Computed values

nonpolar orthorhombic Pbcn ZrO2 co-doped with 3.12% Sc on the cation sublattice and 1.56% Cl on the anion sublattice, cell and ions relaxed to zero stress, single Zr31ScO63Cl SQS cell by DFT (r2SCAN) (remark: not checked against measurements) -> energy relative to the polar Pca21 phase 66.3 meV per formula unit
SiMe4 adsorbed on Ge(100)-(2×1), with one OH and one H on each dimer, and every OH on the same side of the row, molecular adsorption, coverage 0.78 nm⁻² by RPBE-D3//r²SCAN+rVV10 (remark: not checked against measurements) -> adsorption energy (negative if bound) -0.40 eV
near-interface V_O, amorphous Al2O3 on 1L WSe2, 1.7 Å into the a-Al2O3 from interface 1 by HSE06+D3(BJ) (remark: one site in one model; shallow levels aren't counted; a lower structure may be missing) -> stable charge with the Fermi level at the VBM of monolayer WSe2 2 e, stable charge with the Fermi level at the CBM of monolayer WSe2 0.00 e
InGaZnO4 (indium gallium zinc oxide) in P2/m, no. 10, N_O-Zn_Ga, cations ordered, O site, first shell of 2 Ga + 2 Zn with mean distance 1.99 Å, m_tot = 2 μB at q = +2 and 1 μB at q = +1, metastable (not lowest-energy) state at q = +1 by DFT (r2SCAN) (remark: one charge is never the lowest (negative U); from an extrapolated curve; such barriers missed their lab check, and real ones can be far lower) -> classical capture barrier from the configuration-coordinate curves (electron capture at charge +2) 0.03 eV, Marcus capture barrier (electron capture at charge +2) 0.02 eV, Marcus capture barrier (hole capture at charge +1) 0.01 eV